First-principles data

Task: estimate the r²SCAN result for NOP (space group I212121) (remark: doubtful: two programs disagree under PBEsol).
Answer: mean lattice thermal conductivity at 300 K 59.73 W/(m K) and mean lattice thermal conductivity at 300 K with a single isotope of each element 59.80 W/(m K)

Task: estimate the LDA result for AgGaMn2Te4 (space group I-42m).
Answer: calculated band gap 0.87 eV

Task: estimate the HSE06 result for Cd3SSeTe (space group Imm2).
Answer: calculated band gap 1.39 eV

Q: What does HSEsol give for Sc2C (space group R-3m) (on the lattice of Y2C)?
A: The density of states within about 0.2 eV of the Fermi level is 0.738 states/eV per atom and the mean Fermi velocity is 2.857 10⁵ m/s.

Task: estimate the r²SCAN+D3(BJ) result for AgCa6Pt (space group Amm2).
Answer: volume 31.5 Å³ per atom

Task: estimate the PBEsol+DMFT result for Al3NbTi2 (space group Cmmm).
Answer: calculated band gap 0.00 eV

Task: estimate the vdW-DF-cx result for CuHgTlTe3 (space group Cm).
Answer: volume 33.0 Å³ per atom

Task: estimate the HSE06 result for SiZr5 (space group R32).
Answer: lowest optical phonon at the zone centre (negative if imaginary) 68.10 cm⁻¹

Q: What does AM05 give for YZr2N3 (space group I4/mmm)?
A: The volume is 12.5 Å³ per atom.

Q: What does LDA give for GaIn2N4Sc (space group C2/m) (ε_biax = +1.5% in the (010) plane)?
A: The calculated smallest direct gap is 0.975 eV.

Task: estimate the PBEsol+DMFT result for AuPd2 (space group Immm).
Answer: largest lasting moment of a d shell in the paramagnet 0.100 μB, largest instantaneous moment of a d shell 0.673 μB and mass enhancement of the quasiparticles 1.165

Task: estimate the PBEsol result for F6PbRb2Zn (space group Fm-3m) (under 7.5 GPa pressure).
Answer: volume 15.7 Å³ per atom